Computed values

* LuNi5 intermetallic (P6/mmm), +3.38% [0001]/[11-20] shear strain: RPBE total magnetic moment per atom 0.28 Bohr magnetons per atom
* indium silver selenide (InAgSe) (P4/mmm): SevenNet-l3i5 (machine-learned potential) E_f 0.06 eV atom⁻¹
* ordered Sc0.5Al0.5N (P4/mmm): SCAN (remark: without LO-TO splitting) highest Γ-point phonon frequency 661 cm-1
* Pb5SiC2 (P3m1), under biaxial strain of -1.5% in the (0001) plane: SevenNet-0 (machine-learned potential) atomic volume 23.7 A^3/atom